gaseous MoCl5(py), name: pentachloro(pyridine)molybdenum / ωB97M-V//ωB97X-D3(BJ) / Mo(4d) character of the attached electron's orbital at the anion's equilibrium geometry 65 % / Cl(3p) character of the attached electron's orbital at the anion's equilibrium geometry 31 % / rms radius of the anion orbital holding the extra electron after geometry relaxation 1.7 Å